Calculations on a N dopant on an O site in bixbyite indium oxide (neutral, 1 unpaired electron) with HSE06 hybrid DFT yield an interatomic distance r(N–In) to the 4th closest In atom of 2.47 angstrom and a bond-stretching force constant k between N and its 4th closest In atom of -0.2 eV/Å².